First-principles data

compound  space group  case  method  result
tetragonal strontium titanate(100)  I4/mcm, No. 140  11.0 Å thick layer  PET-OMAD-S (machine-learned potential)  surface formation energy 1.05 J m-2
Na3N  P6/mmm  O substituting for N, 8.33% O  r2SCAN  a 4.397 Å; unit-cell parameter c 4.728 Å; ⟨dNN⟩ (dopant site, 8-fold coordination) 2.502 Å; change in average atomic volume -0.134 %